{"compound": "amorphous Si₃N₄ with surface densities of 4.3 NH₂ and 4.3 NH per nm²", "system": "reaction [C4H7O]H* + RuO4 → [C4H7O]ORuO2(OH)* at a full inhibitor layer of butanal (bound by butanal → C4H8O*; 0.9 per nm²), surface cell area 1.16 nm²", "method": "r²SCAN+rVV10", "remark": "not checked against measurements; its edge-sharing tetrahedra may be unusually reactive; one patch of a glass that a learned potential made; the slab has a lower form", "E_TS relative to the separated reactants [eV]": -0.15, "reaction barrier from the adsorbed state [eV]": 0.65, "energy of the adsorbed products relative to the separated reactants [eV]": -2.09}
{"compound": "amorphous SiO₂ with 4.1 OH/nm²", "system": "reaction O-[C3H9Si]* + MoOF4 → O-MoOF3* + [C3H9Si]F at a full inhibitor layer of (dimethylamino)trimethylsilane (bound by SiMe3(NMe2) + H* → SiC3H9* + C2H7N; 2.8 per nm²), less one molecule per cell,, surface cell area 1.45 nm²", "method": "optB88-vdW//r²SCAN+rVV10", "remark": "not checked against measurements; one patch of a glass that a learned potential made; the slab has a lower form", "E_TS relative to the separated reactants [eV]": 0.80, "reaction barrier from the adsorbed state [eV]": 1.62, "energy of the adsorbed products relative to the separated reactants [eV]": -0.68, "ΔE_rxn (separated reactants → separated products) [eV]": -0.26}
{"compound": "amorphous HfO₂ with 6.7 OH/nm²", "system": "reaction O-[C4H12NSi]* + MoCl5 → O-MoCl4* + [C4H12NSi]Cl at a full inhibitor layer of bis(dimethylamino)dimethylsilane (bound by SiMe2(NMe2)2 + H* → SiC4H12N* + C2H7N; 1.7 per nm²), surface cell area 1.19 nm²", "method": "optB88-vdW//r²SCAN+rVV10", "remark": "not checked against measurements; an unconfirmed saddle; one patch of a glass that a learned potential made; other bonds change too", "E_TS relative to the separated reactants [eV]": -0.26, "reaction barrier from the adsorbed state [eV]": 0.65}
{"compound": "bare Mo(110)", "system": "reaction Ru(C6H6)(chd) → Ru(C6H6)* + chd* (Ru(C6H6)(chd) = (benzene)(1,3-cyclohexadiene)ruthenium), 1.12 nm² cell", "method": "r²SCAN+rVV10", "remark": "this method missed its lab check on barriers; from a constrained structure, not a true saddle", "E_TS relative to the separated reactants [eV]": -4.21}
{"compound": "bare W(110)", "system": "reaction Hf(MeCp)2Me(OMe) → Hf(MeCp)2(OMe)* + Me* (Hf(MeCp)2Me(OMe) = methoxo(methyl)bis(methylcyclopentadienyl)hafnium) at a full inhibitor layer of butylphosphonic acid (bound by BuPO3H2 → PC4H10O3* + ½ H2; 5.4 per nm²), 1.48 nm² cell", "method": "optB88-vdW//r²SCAN+rVV10", "remark": "not checked against measurements; a surface atom is drawn up, over an unknown barrier; from a constrained structure, not a true saddle; its electronic state is in doubt; the inhibitors move aside, over an unknown barrier", "E_TS relative to the separated reactants [eV]": 10.97, "reaction barrier from the adsorbed state [eV]": 11.79, "shift of the transition-state energy by the inhibitor, inhibited less uninhibited surface, each at its best site [eV]": 13.38}
{"compound": "Ru (0001), bare", "system": "reaction [C4H7O]* + Hf(MeCp)2Me(OMe) → Me* + [C4H7O]Hf(MeCp)2(OMe)* (Hf(MeCp)2Me(OMe) = methoxo(methyl)bis(methylcyclopentadienyl)hafnium) at a full inhibitor layer of butanal (bound by butanal → C4H7O* + ½ H2; 3.8 per nm²), less one molecule per cell,, surface cell area 1.57 nm²", "method": "rev-vdW-DF2//r²SCAN+rVV10", "remark": "not checked against measurements; an unconfirmed saddle", "E_TS relative to the separated reactants [eV]": -0.07, "reaction barrier from the adsorbed state [eV]": 0.85}
{"compound": "clean (100)-oriented TiN surface", "system": "reaction [C5H7O2]* + Ru(dmbd)(CO)3 → [C5H7O2]Ru(dmbd)(CO)2* + CO (Ru(dmbd)(CO)3 = tricarbonyl(2,3-dimethylbutadiene)ruthenium) at a full inhibitor layer of acetylacetone (enol) (bound by Hacac → C5H7O2* + ½ H2; 3.4 per nm²), less one molecule per cell,, surface cell area 1.78 nm²", "method": "r²SCAN+rVV10", "remark": "not checked against measurements; from a constrained structure, not a true saddle", "E_TS relative to the separated reactants [eV]": 2.20}
{"compound": "Cu (111), bare", "system": "reaction [C4H9S]* + Ru(tmm)(CO)3 → [C4H9S]Ru(tmm)(CO)2* + CO (Ru(tmm)(CO)3 = tricarbonyl(trimethylenemethane)ruthenium) at a full inhibitor layer of butanethiol (bound by BuSH → C4H9S* + ½ H2; 6.1 per nm²), less one molecule per cell,, surface cell area 1.48 nm²", "method": "rev-vdW-DF2//r²SCAN+rVV10", "remark": "not checked against measurements; a higher saddle may lie on the way; from a constrained structure, not a true saddle", "E_TS relative to the separated reactants [eV]": 2.69, "reaction barrier from the adsorbed state [eV]": 3.17}